First-principles data

1. clean (10-10)-oriented AlN surface, reaction Mg(C5H5)2(g) → MgC5H5* + C5H5* (dissociative adsorption; MgC5H5 goes to the Al atom and C5H5 to the N atom) at two top atoms that face each other across a trough (bare Al and bare N), 1.23 nm² surface cell: r2SCAN+rVV10 (remark: crowded by its periodic images; the saddle covers only part of the step) Bader partial charge of the reacting aluminum atom at the transition state 2.47 e, Bader partial charge of the reacting nitrogen atom at the transition state -2.12 e, Bader partial charge of the reacting magnesium atom at the transition state 1.67 e